With r2SCAN, we obtain for Na2ZnNiO4 (P4122, #91) a modulus of elasticity in shear of 77 GPa and a tensile modulus of 195 GPa. Calculations on Ti19AsS36 (P-3m1) with r2SCAN yield a modulus of elasticity in shear of 33 GPa and a tensile modulus of 79 GPa. With r2SCAN+D4, we obtain for Sb7P (R3m, #160) a modulus of elasticity in shear of 24 GPa and a tensile modulus of 59 GPa. With r2SCAN+U, we obtain for Cu3Ni2SbO6 (C2/m, #12) a modulus of elasticity in shear of 52 GPa and a tensile modulus of 140 GPa.